Computed values

When a Ga atom (bonded to 4 O at 1.84 to 1.91 Å) in a-InGaZnO$_{4}$ (cooling rate 270 K/ps) (quenched structure 3, no defects) is calculated with LAK on r²SCAN geometries (remark: such values missed their lab check; a learned potential made the glass), the C_Q (e²qQ/h) of ⁷¹Ga is 13.3 MHz.